SrNi3In2 (P6/mmm, no. 191) / r2SCAN / electronic density of states at the Fermi level N(EF): 0.33 per eV per atom
Y5ZnSi2 (I4/mcm) / r2SCAN / Fermi-level DOS projected onto Y 4d orbitals (per eV per Y atom): 0.90 / Fermi-level DOS projected onto Zn 3d orbitals (per eV per Zn atom): 0.010 / Fermi-level DOS projected onto Si 3p orbitals (per eV per Si atom): 0.19
Y3RuIn (Fmmm, no. 69) / r2SCAN / elastic stiffness C44: 25.9 GPa / elastic stiffness C55: 22.0 GPa / elastic stiffness C66: 4.9 GPa
Au2TiAl (Fm-3m) / r2SCAN / shortest Au–Al bond length: 2.78 angstrom / shortest Au–Ti bond length: 2.78 angstrom
Hf2In5 (P4/mbm) / r2SCAN / calculated band-gap energy: 0.00 eV
ScRh4Zn3 (R-3m, no. 166) / r2SCAN (remark: metallic, and in good metals electrons carry most of the heat) / B/G: 2.46 / longitudinal wave speed cL: 5.37 km/s / shear sound velocity: 2.76 km/s / average sound velocity: 3.09 km/s / Debye temperature (ΘD): 382 K / κph,min: 1.0 W/m·K
Cs2LiIrF6 (Fm-3m, no. 225) / r²SCAN shifted to the HSE06 gap / direct optical absorption onset E_onset at 10 μm⁻¹: 8.16 eV / direct absorption coefficient at 589 nm: 0.00 per μm / ideal PCE at 0.5 μm absorber thickness (direct transitions only): 0.0 %
Sc4Ti3O12 (P-1, no. 2) / r2SCAN / energy separation between the two highest valence bands: 0.01 eV
W3Mo5 (Pmm2) / r2SCAN / elastic stiffness C11: 515 GPa / elastic stiffness C12: 177 GPa / elastic stiffness C13: 178 GPa / elastic stiffness C22: 470 GPa / elastic stiffness C23: 223 GPa / elastic stiffness C33: 467 GPa
K2BeCl4 (P21/m, no. 11) / r²SCAN+rVV10 / avg. Bader charge (K): 0.87 e / avg. Bader charge (Be): 1.72 e / avg. Bader charge (Cl): -0.86 e
V12O29 (P-1, no. 2) / r²SCAN+U / avg. Bader charge (V): 2.30 e / avg. Bader charge (O): -0.95 e
Tl3La2NdTe6 (C2/m) / r²SCAN+rVV10 / electric field gradient Vzz at La: 0.81 ×10²¹ V/m² / ηQ(La): 0.20 / size of the La NMR quadrupolar coupling CQ: 4.03 MHz / maximum lanthanum nuclear quadrupole resonance (NQR) frequency: 0.861 MHz
MnCrNbTe4 (Cm) / r2SCAN / avg. Bader charge (Mn): 0.94 e / avg. Bader charge (Cr): 1.00 e / avg. Bader charge (Nb): 1.19 e / avg. Bader charge (Te): -0.78 e
MnNi2P (Pnma, no. 62) / r2SCAN / maximum spin moment within an atomic sphere: 3.72 Bohr magnetons / energy of the most stable non-altermagnetic spin configuration with respect to the most stable altermagnetic one: -89 meV per magnetic atom
Fe2CoPt6 (Fmmm, no. 69) / r2SCAN / density of states at the Fermi energy including spin-orbit interaction: 0.47 per eV per atom / atomization energy per atom with SOC: 5.24 eV atom⁻¹
KBr (Pm-3m) / r²SCAN+rVV10 / average volume of potassium atoms by Bader partitioning: 21.2 Å³ / average volume of bromine atoms by Bader partitioning: 39.5 Å³
Rb3SeF7 (P4/mbm, no. 127) / r2SCAN / formation energy per atom: -2.47 eV atom⁻¹
BaAgSn (P63/mmc) / r2SCAN / spin contribution to the total magnetic moment with SOC: 0.39 μB per formula unit
Ba12SrCa3Ru8O36 (P-3m1, no. 164) / HSE06 / calculated band-gap energy: 2.68 eV
Hf2ZnIn (P4/mmm, no. 123) / r2SCAN / Im ε_inter at ħω = 0.5 eV: 57 / Im ε_inter at ħω = 0.75 eV: 32 / Im ε_inter at ħω = 1 eV: 34 / Im ε_inter at ħω = 1.25 eV: 27 / Im ε_inter at ħω = 1.5 eV: 21 / Im ε_inter at ħω = 2 eV: 14
ZnMnAsO6 (P-31c) / r²SCAN+U / manganese site moment: 2.53 Bohr magnetons / oxygen site moment: -0.15 Bohr magnetons
AgCuSe4 (P2/c, no. 13) / r2SCAN / Fermi-level DOS projected onto Ag 4d orbitals (per eV per Ag atom): 0.031 / Fermi-level DOS projected onto Cu 3d orbitals (per eV per Cu atom): 0.086 / Fermi-level DOS projected onto Se 4p orbitals (per eV per Se atom): 0.11
InVI4 (C2/m, no. 12) / r²SCAN+U+rVV10 / product of resistivity and electron mean free path along the least favourable axis: 872 ×10⁻¹⁶ Ω m² / transport spin polarization: -12 %
Ac4SbBr5 (C2/m, no. 12) / r²SCAN+rVV10 / electronic density of states at the Fermi level N(EF): 0.29 per eV per atom
ScRh2PdB (P4/mmm, no. 123) / r2SCAN / volume: 13.9 Å³/atom
Mg2Al3 (R-3m, no. 166) / r2SCAN / bare plasma frequency ωpl: 8.72 eV / RMS Fermi velocity: 12.2 ×10⁵ m/s / figure of merit ρ0λ: 8.38 ×10⁻¹⁶ Ω m² / ωp,min: 8.63 eV / largest principal value of ωp: 8.77 eV / ρλ along the most favorable axis: 8.36 ×10⁻¹⁶ Ω m²
Cu11Mg4O15 (Pm) / r2SCAN / bulk modulus K: 109 GPa
Sr2PdPtBi4 (Amm2) / r²SCAN+rVV10 / reflectivity at 450 nm: 40 % / reflectivity at 550 nm: 46 % / reflectivity at 633 nm: 50 % / reflectivity at 650 nm: 51 %
HfSnF6 (C2/m, no. 12) / r2SCAN / avg. Bader charge (Hf): 2.92 e / avg. Bader charge (Sn): 1.75 e / avg. Bader charge (F): -0.78 e
LaPtAu (C2/m, no. 12) / r2SCAN / first-neighbor distance r(Pt–Pt): 2.71 angstrom / shortest Pt–Au bond length: 2.78 angstrom / shortest La–Pt bond length: 2.99 angstrom
In12Ga4Rh2O15 (Pmn21) / r²SCAN shifted to the HSE06 gap / calculated offset of the absorption onset above the band gap: 0.21 eV / direct optical absorption onset E_onset at 10 μm⁻¹: 2.71 eV / direct absorption coefficient at 589 nm: 0.00 per μm / ideal PCE at 0.5 μm absorber thickness (direct transitions only): 10.2 %
Cs2HgIn2Cl6 (P-1, no. 2) / r²SCAN+rVV10 / avg. Bader charge (Cs): 0.88 e / avg. Bader charge (Hg): 0.02 e / avg. Bader charge (In): 1.15 e / avg. Bader charge (Cl): -0.68 e